Computed values

[r2SCAN meta-GGA] DyAu2Si [Pnma] (remark: the crystal is unstable): exothermicity of the O2 uptake reaction = 10.26 eV per molecule
[r2SCAN+rVV10] CsBiS2 [R-3m]: exothermicity of the O2 uptake reaction = 4.90 eV per molecule, O2 mass uptake (step 1) = 3.9 %
[r2SCAN meta-GGA] MgPd2 [Pnma]: exothermicity of the O2 uptake reaction = 8.85 eV per molecule, O2 mass uptake (step 1) = 2.2 %
[r2SCAN meta-GGA] RbBiS2 [R-3m]: exothermicity of the O2 uptake reaction = 4.56 eV per molecule, O2 mass uptake (step 1) = 8.9 %